Simulation summary

Q: What does r²SCAN give for RuPt₂CoSi₄ [Pm] (under an applied pressure of 6 GPa)?
A: The lattice constant a is 5.394 Å, the lattice constant b is 3.272 Å, the lattice constant c is 6.085 Å, the density is 10.24 g/cm³ and the mean distance to the nearest neighbour is 2.332 Å.

Task: estimate the GGA-PBEsol result for β-silicon nitride.
Answer: lattice constant a 7.627 Å, lattice constant c 2.911 Å, density 3.177 g/cm³, mean distance to the nearest neighbour 1.737 Å, shortest distance from N to its first shell of neighbours 1.734 Å and longest distance from N to its first shell of neighbours 1.741 Å
In the lab, it shows a = 7.608, c = 2.911 Å (hexagonal, 298 K, hexagonal form with the shorter c axis) and a density of 3170 kg/m³ (β).

Task: estimate the GGA-PBE result for Sn₃ZrS₈ [R3̄m] (+1.6% [0001] uniaxial strain).
Answer: lattice constant a 7.449 Å, lattice constant c 18.54 Å, density 3.935 g/cm³, mean distance to the nearest neighbour 2.603 Å, shortest distance from S to its first shell of neighbours 2.594 Å and longest distance from S to its first shell of neighbours 2.611 Å

Q: What does r²SCAN give for NbTa₂TiN₄ [P2/m] (under an applied pressure of 3 GPa)?
A: The lattice constant a is 5.316 Å, the lattice constant b is 3.075 Å, the lattice constant c is 5.362 Å, the density is 11.21 g/cm³, the mean distance to the nearest neighbour is 2.163 Å and the shortest distance from Ta to its first shell of neighbours is 2.150 Å.